{"formula": "gaseous Al(NMe2)", "case": "name: (dimethylamido)aluminium", "xc": "binary-encounter-Bethe (BEB) theory on Hartree-Fock orbitals with an ωB97M-V threshold", "remark": "not checked against measurements", "electron-impact ionization rate constant (Maxwellian EEDF, T_e = 2 eV) [m³/s]": 7.8e-16, "electron-impact ionization rate constant (Maxwellian EEDF, T_e = 3 eV) [m³/s]": 4.5e-15, "electron-impact ionization rate constant (Maxwellian EEDF, T_e = 5 eV) [m³/s]": 2.2e-14, "electron-impact ionization rate constant (Maxwellian EEDF, T_e = 10 eV) [m³/s]": 9.3e-14}